Computed values

Formula & Theory & Remark & Result \\
\hline
gas-phase reaction CHCNH2 → CHCNH + H & optB88-vdW//PBE0-D3(BJ) & - & molar reaction enthalpy at 298 K 336.2 kJ mol⁻¹ \\
gas-phase reaction Pb(NMe2)4 → PbH(NMe2)3 + MeN=CH2 & r²SCAN-D4//PBE0-D3(BJ) & not checked against measurements & enthalpy change of the reaction at 298 K 75.6 kJ mol⁻¹ \\